First-principles data

* reaction Ru(C6H6)(tmm)* → Ru(CH2C(CH)CH2)(C6H6)* + H* on Ru(0001) precovered with 10.1 H per nm², 1.59 nm² cell, tmm: trimethylenemethane: rev-vdW-DF2 (remark: this method missed its lab check on clean surfaces' barriers; the search may have missed a lower arrangement of the layer; any barrier to entering the layer is left out) apparent activation barrier, referenced to the gas-phase reactant -0.88 eV
* (CH3)3CNH2* → (CH3)3CNH* + H* on Cp-precovered Mo(110) (2.3 Cp/nm²), in-plane cell area 1.75 nm²: r2SCAN+rVV10//rev-vdW-DF2 (remark: the same calculation in rev-vdW-DF2 missed its lab check on clean surfaces' barriers; any barrier to entering the layer is left out) apparent activation barrier, referenced to the gas-phase reactant -0.41 eV
* surface reaction HCOOH* → COOH* + H* on the (111) face of rhodium at an initial methylcyclopentadienyl (MeCp) coverage of 1.9 nm⁻², in-plane cell area 1.57 nm²: rev-vdW-DF2 (remark: this method missed its lab check on clean surfaces' barriers; any barrier to entering the layer is left out) apparent activation barrier, referenced to the gas-phase reactant -0.25 eV
* reaction HCOOH* → CHOH* + O* on Ir(111) precovered with 1.9 hfac per nm², 1.61 nm² cell, hfac: hexafluoroacetylacetonate: RPBE//rev-vdW-DF2 (remark: any barrier to entering the layer is left out) apparent activation barrier, referenced to the gas-phase reactant 1.68 eV